Computed values

RPBE predicts that Ge at the Σ7 symmetric tilt grain boundary of bcc Mo with boundary plane (321) and tilt axis [-111] (1 solute atom per 0.93 nm²) (remark: the same calculation in r2SCAN missed its lab check) has a minimum segregation energy over all sites, relative to a substitutional site in bulk Mo (negative if bound) of -0.82 eV.